Simulation summary

Task: estimate the PET-OMat-S (machine-learned potential) result for Co4Hg3CuS8 (R-3m) (remark: doubtful: the cell and its end members may not have kept one structure).
Answer: energy relative to the composition-weighted average of HgCoS2 and CuCoS2 in their R-3m forms 21.41 meV/atom